Q: What does DFT (r2SCAN) give for Ag3PdF6 (P2_1/c)?
A: The depth of the other spin channel's band edge below the valence band maximum is 0.66 eV and the onset of opposite-spin states above the bottom of the conduction band is 0.37 eV.

Q: What does r2SCAN+U give for KSr2PuO6 (P2_1/c)?
A: The depth of the other spin channel's band edge below the valence band maximum is 0.11 eV and the onset of opposite-spin states above the bottom of the conduction band is 0.20 eV.

Q: What does r2SCAN+U give for CrWO4 (Cmmm)?
A: The depth of the other spin channel's band edge below the valence band maximum is 0.31 eV and the onset of opposite-spin states above the bottom of the conduction band is 0.48 eV.

Task: estimate the r2SCAN+U result for RbTlUCl6 (P-31c).
Answer: depth of the other spin channel's band edge below the valence band maximum 1.16 eV and onset of opposite-spin states above the bottom of the conduction band 0.89 eV

Task: estimate the r2SCAN+U result for LiCrV2O7 (C2).
Answer: depth of the other spin channel's band edge below the valence band maximum 1.22 eV and onset of opposite-spin states above the bottom of the conduction band 0.23 eV

Q: What does r2SCAN+U give for LiTl2MoF6 (Fm-3m)?
A: The depth of the other spin channel's band edge below the valence band maximum is 1.14 eV and the onset of opposite-spin states above the bottom of the conduction band is 0.17 eV.

Q: What does r2SCAN+U give for BaSr2CuF8 (P-1)?
A: The depth of the other spin channel's band edge below the valence band maximum is 0.22 eV and the onset of opposite-spin states above the bottom of the conduction band is 2.61 eV.

Task: estimate the r2SCAN+U result for YCr4Cm3O12 (Pm).
Answer: depth of the other spin channel's band edge below the valence band maximum 0.07 eV and onset of opposite-spin states above the bottom of the conduction band 0.02 eV

Q: What does r2SCAN+U+rVV10 give for KSrMnCl6 (C2/c)?
A: The depth of the other spin channel's band edge below the valence band maximum is 0.43 eV and the onset of opposite-spin states above the bottom of the conduction band is 2.68 eV.

Q: What does DFT (r2SCAN) give for In2HfF11 (Ibam)?
A: The depth of the other spin channel's band edge below the valence band maximum is 0.04 eV and the onset of opposite-spin states above the bottom of the conduction band is 4.26 eV.

Q: What does r2SCAN+rVV10 give for C6H8Mn3O10P2 (P2_1/c)?
A: The depth of the other spin channel's band edge below the valence band maximum is 0.75 eV and the onset of opposite-spin states above the bottom of the conduction band is 0.11 eV.

Q: What does r2SCAN+rVV10 give for TlUH2Cl8 (P-1)?
A: The depth of the other spin channel's band edge below the valence band maximum is 0.86 eV and the onset of opposite-spin states above the bottom of the conduction band is 0.25 eV.